Computed values

[HSE] diamond cubic Si (Fd-3m), Pt on Si's site, charge +1, spin 1/2, about C3v symmetry, nucleus: Si with 4 Si at 2.35 to 2.36 Å, 3.8 Å from the atom with the most spin, mean of 3 alike: net spin on the atom (in its Voronoi cell) = 0.028 electrons, net s spin on the atom (in its PAW sphere) = 0.002 electrons, net p spin on the atom (in its PAW sphere) = 0.012 electrons, net d spin on the atom (in its PAW sphere) = 0.001 electrons
[PBEsol on HSE06 geometries] hexagonal La2O3 (P-3m1), C on La's site, charge +3, spin 1, about C1 symmetry, nucleus: La with 7 O at 2.29 to 2.71 Å, 6.38 Å from the atom with the most spin (remark: a lower, rearranged state exists; not fully relaxed): net spin on the atom (in its Voronoi cell) = 0.016 electrons
[HSE] wurtzite GaN (P63mc), vacancy of Ga next to a vacancy of N, charge +3, spin 3/2, about Cs symmetry, nucleus: Ga with 4 N at 1.93 to 1.94 Å, 1.94 Å from the atom with the most spin, mean of 2 alike, the lower in isotropic coupling's size of 2 such (remark: a state with opposed spins is lower; the ground state is unsure): net spin on the atom (in its Voronoi cell) = -0.001 electrons, net s spin on the atom (in its PAW sphere) = -0.006 electrons, net p spin on the atom (in its PAW sphere) = -0.009 electrons, net d spin on the atom (in its PAW sphere) = 0.010 electrons
[HSE] sapphire (Al2O3), point defect N_{O}, charge 0, spin 1/2, about C2 symmetry, nucleus: Al with 5 O at 1.84 to 2.02 Å and 1 N at 2.02 Å, 2.02 Å from the atom with the most spin, mean of 2 alike: net spin on the atom (in its Voronoi cell) = 0.012 electrons, net s spin on the atom (in its PAW sphere) = 0.001 electrons, net p spin on the atom (in its PAW sphere) = 0.004 electrons, net d spin on the atom (in its PAW sphere) = 0.003 electrons